{"formula": "Ni3Si(100) surface", "sg": "#139", "case": "5.2-Å-thick slab", "xc": "r2SCAN+rVV10", "electronic DOS in a window of about ±0.2 eV centered on the Fermi energy [states/eV per atom]": 1.142}
{"formula": "Ba4Ca2SnGeTe8", "sg": "C2/m", "xc": "rSCAN", "calculated energy gap [eV]": 1.7}